Task: estimate the the Boltzmann equation for a metal (r2SCAN, scaled by Ziman's formula, with PBEsol's spin-orbit correction) result for GePtSc (Pnma, orthorhombic).
Answer: phonon-limited electrical resistivity at 77 K from the Ziman formula 6.81 uOhm cm

Task: estimate the the Boltzmann equation for a metal (r2SCAN, scaled by Ziman's formula, with PBEsol's spin-orbit correction) result for PtSc3Zn2 (P-3m1, trigonal).
Answer: phonon-limited electrical resistivity at 77 K from the Ziman formula 9.99 uOhm cm

Task: estimate the the Boltzmann equation for a metal (r2SCAN, scaled by Ziman's formula, with PBEsol's spin-orbit correction) result for TaVW (Imma).
Answer: phonon-limited electrical resistivity at 77 K from the Ziman formula 1.69 uOhm cm

Q: What does the Boltzmann equation for a metal (r2SCAN, scaled by Ziman's formula, with PBEsol's spin-orbit correction) give for AuSb3 (R-3m, rhombohedral)?
A: The phonon-limited electrical resistivity at 77 K from the Ziman formula is 4.63 uOhm cm.

Task: estimate the the Boltzmann equation for a metal (r2SCAN, scaled by Ziman's formula, with PBEsol's spin-orbit correction) result for GeTeZr2 (P6_3/mmc, hexagonal) (spin-orbit: if heavy).
Answer: phonon-limited electrical resistivity at 77 K from the Ziman formula 4.98 uOhm cm

Q: What does the Boltzmann equation for a metal (r2SCAN, scaled by Ziman's formula, with PBEsol's spin-orbit correction) give for Hf4N4Sc (I4/m, tetragonal)?
A: The phonon-limited electrical resistivity at 77 K from the Ziman formula is 3.46 uOhm cm.

Task: estimate the the Boltzmann equation for a metal (r2SCAN, scaled by Ziman's formula, with PBEsol's spin-orbit correction) result for HfN2Y2 (Immm, orthorhombic).
Answer: phonon-limited electrical resistivity at 77 K from the Ziman formula 3.14 uOhm cm

Q: What does the Boltzmann equation for a metal (r2SCAN, scaled by Ziman's formula, with PBEsol's spin-orbit correction) give for BiTe2Th3 (P4/mmm, tetragonal)?
A: The phonon-limited electrical resistivity at 77 K from the Ziman formula is 5.74 uOhm cm.

Q: What does the Boltzmann equation for a metal (r2SCAN, scaled by Ziman's formula, with PBEsol's spin-orbit correction) give for MgPt7 (Fm-3m, cubic)?
A: The phonon-limited electrical resistivity at 77 K from the Ziman formula is 3.26 uOhm cm.